Calculated properties

formula	system	method	remark	result
gaseous Mo(dmae)	name: (2-dimethylaminoethoxo)molybdenum	binary-encounter-Bethe (BEB) theory on G0W0 levels//ωB97X-D3(BJ)	not checked against measurements	Maxwellian electron-impact ionization rate coefficient at T_e = 2 eV 2.5e-15 m³/s; Maxwellian electron-impact ionization rate coefficient at T_e = 3 eV 1.1e-14 m³/s; Maxwellian electron-impact ionization rate coefficient at T_e = 5 eV 4.8e-14 m³/s; Maxwellian electron-impact ionization rate coefficient at T_e = 10 eV 1.9e-13 m³/s
the aqueous oxidation of the Si-Si bond of SiH2(SiH3)-SiH3 (a cluster model of silicon) by HO2⁻	4 further explicit waters, etchant at 1 mol/L, multistep oxidation	r2SCAN-D4/SMD//B3LYP-D4	this method missed its lab check	free energy of the pre-reaction complex with respect to the isolated reactants at 25 °C 20.5 kJ/mol; ΔG of TS1 for Si-O bond formation at 25 °C with respect to the separate reactants 35.1 kJ/mol; ΔG(INT) vs. separated reactants (bond intact, 25 °C) 18.9 kJ/mol; ΔG‡ of TS2 for Si–O formation with Si–Si cleavage, O–O cleavage and H transfer at 25 °C, measured from the separated reactants 28.8 kJ/mol; product-complex free energy at 25 °C, referenced to the free reactants -482.8 kJ/mol